[HSE] cubic BST 50/50 (BaSrTi₂O₆) (space group Fm-3m) (remark: doubtful: it includes the strain energy of another functional's geometry): energy of mixing from SrTiO3 and BaTiO3 in the Pm-3m structure = 8.048 meV/atom